[HSE06 on r2SCAN geometries] melt-quenched amorphous InGaZnO₄ (quench rate 3 K/ps), In atom (bonded to 5 O at 2.06 to 2.51 Å), defect-free quenched configuration #3 (remark: such values missed their lab check, which had only other elements; a learned potential made the glass): nuclear quadrupole interaction constant C_Q(¹¹⁵In) = 183 MHz
[B3LYP-D4/C-PCM] first transition state in the aqueous cleavage of the Y-O bond of Y(OH)2(H2O)-OSi(OH)3 (a cluster model of a silicate of Y) by F⁻, 3 further explicit waters, etchant at 1 mol/L, a path on which the metal first binds the new group; at this point: Y-F forms: yttrium–oxygen separation along the bond to the leaving group = 2.214 Å, modulus of the imaginary frequency ωi = 76 cm-1, Y-F distance (forming bond) = 3.020 Å, angle θ between the incipient bond and the bond to the leaving group (LG) = 75 deg
[PBEsol ΔSCF on r2SCAN+rVV10 geometries] bare Co(0001), surface Co atom (bonded to 9 Co, and to O and C of the adsorbate; level with the adsorbate-free surface's top heavy atom; one of 2 alike) beside reacted Mo(CO)6 (split into C5MoO5 (on Co) and CO (on Co)), coverage 1.19 per nm² (remark: its lab check passed, but had no case like this; its calibration, in a metal, may not carry over; other products may be lower; about the mean of a spin-split line): Co 2p3/2 binding energy (referenced to the Fermi level, calibrated to one measured line) = 778.19 eV
[r2SCAN ΔSCF on r2SCAN+rVV10 geometries] bare (001) surface of C54-TiSi₂, surface Ti atom (bonded to H and 8 Si; 0.1 Å below the adsorbate-free surface's top heavy atom) beside reacted HCl (split into Cl (on Ti) and H (on Si and Ti)), areal coverage of 0.64 per square nanometer (remark: its lab check passed, but had no case like this; the thin slab distorts; the surface is metastable, as it has a lower form; includes a rearrangement of the slab; other products may be lower): Ti 2p3/2 CLS relative to the substrate component = 0.50 eV, initial-state term of ΔEB(Ti 2p3/2) relative to the substrate line = 0.80 eV, final-state contribution to the Ti 2p3/2 core-level shift relative to the substrate peak = -0.30 eV
[PBE0-D3(BJ)//ωB97X-D3(BJ)] gaseous TiCl(NMe2), name: chloro(dimethylamido)titanium (remark: not checked against measurements): vertical ionization potential = 6.84 eV, adiabatic IE = 6.68 eV, EA_vert = 0.47 eV
[B2GP-PLYP-D3(BJ)//ωB97X-D3(BJ)] gas-phase dissociative electron attachment e⁻ + MoCl4(NCMe)2 → MoCl3(NCMe)2⁻ (as loosely held pieces) + Cl, NCMe: acetonitrile (remark: not checked against measurements): 0 K thermochemical threshold energy = 1.34 eV
[harmonic transition-state theory on optB88-vdW//rev-vdW-DF2] CH₃C(C)CH* → CH₃C(C)C* + H* on Ni(111) (remark: the same calculation in rev-vdW-DF2 missed its lab check on barriers): log10(kf/s⁻¹) at 200 °C = 5.7, log10(kf/s⁻¹) at 300 °C = 7.0, log10(kf/s⁻¹) at 400 °C = 8.0, log₁₀(k_−1/s⁻¹), reverse step, per site with θ = 1 for each reacting adsorbate, T = 300 °C = 7.7
[optB88-vdW//r2SCAN+rVV10] a-SiO₂ with an OH site density of 4.1 sites/nm², reaction Ru(dmbd)(CO)3 → Ru(dmbd)(CO)2* + CO (Ru(dmbd)(CO)3 = tricarbonyl(2,3-dimethylbutadiene)ruthenium) at a full inhibitor layer of butylphosphonic acid (bound by BuPO3H2 + OH* → PC4H10O3* + H2O; 3.4 per nm²), in-plane cell area 1.45 nm² (remark: not checked against measurements; from a constrained structure, not a true saddle; one patch of a glass that a learned potential made; the slab has a lower form): TS energy relative to separated reactants = 4.33 eV, ΔE‡ (from the adsorbed state) = 5.34 eV
[r²SCAN] Au (gold) (Fm3̄m), Bᵢ migration, path: the lowest for long-range travel (remark: the same calculation in PBEsol missed its lab check): lowest principal value of the migration dipole tensor, P_saddle − ⟨P_ground⟩ with the ground state averaged over its orientations (positive when it dilates the lattice) = -2.2 eV, intermediate principal component of the activation elastic dipole, saddle point minus orientation-averaged ground state (positive if it expands the crystal) = 5.6 eV, largest eigenvalue of ΔPij = Pij(saddle) − ⟨Pij(ground state)⟩ averaged over orientations (positive for lattice expansion) = 5.6 eV
[ωB97M-V//ωB97X-D3(BJ)] gaseous Rh(NH2)(OAc)2, name: bis(acetato)(amido)rhodium (remark: not checked against measurements): adiabatic IE = 7.92 eV, EA_vert = 1.06 eV, adiabatic electron affinity (rearranged anion) = 2.26 eV, VDE of the anion after isomerisation = 3.37 eV
[r2SCAN+rVV10] amorphous silicon oxycarbide with 9% C and no H (modelled as Si42C10O64), reaction Si-O + NH3 → Si-NH2 + H-O of one molecule with one Si-O bond, at one 1.67 Å bond picked for a low transition state, with the attacked Si bonded to 4 O, and the leaving O to 2 Si at an angle of 158° to the bond (remark: barely checked against measurements; the glass is a bond-switching model; other bonds change too; probably about 0.2 eV too low, to judge by coupled cluster on molecules; includes the molecule's move from another atom, where it may react more easily): ETS − E(lowest state of the molecule beside the bond) = 0.74 eV
[ωB97M(2)//PBE0-D3(BJ)] the gas-phase reaction CH3CH(CH3)NHCCH → CH3CHCH3 + CHCNH (remark: not checked against measurements): ΔrH(298 K) = 297.6 kJ mol⁻¹